First-principles data

MACE-MPA-0 (machine-learned potential) gives a neutral W interstitial in hexagonal NbWS4 [P-6m2] (24-atom supercell, referenced to the pure elements) (remark: doubtful: it includes the strain energy of another functional's geometry) a formation energy of 1.19 eV. GGA-PBE predicts that a neutral N-site vacancy (site 1 of 3) in rhombohedral Sc4InN5 [R-3m] (30-atom supercell, referenced to the pure elements) has a formation energy of 3.39 eV.